DFT results

With r2SCAN, we obtain for a complex of a substitutional vanadium impurity at the Si site and a C interstitial in 4H-carborundum (lowest-energy configuration for each charge state) (remark: not checked against measurements) a lowest principal value of the elastic dipole (positive if it expands the crystal) (charge -1, Fermi level at the valence band top) of 11.2 eV, a middle principal value of the elastic dipole (positive if it expands the crystal) (charge -1, Fermi level at the valence band top) of 11.2 eV and a highest principal value of the elastic dipole (positive if it expands the crystal) (charge -1, Fermi level at the valence band top) of 36.6 eV.
Calculations on an O atom (neighbours In at 2.08 Å (which has 5 O), In at 2.23 Å (6 O), In at 2.24 Å (5 O), In at 2.28 Å (6 O)) in a-In-Zn-O (cation ratio In:Zn = 2:1) (melt-quench model no. 3, without defects) with LAK ΔSCF on r2SCAN geometries (remark: not checked against measurements; a learned potential made the glass) yield a core-level O 1s binding-energy shift (relative to its element's mean in the defect-free film) of 0.00 eV.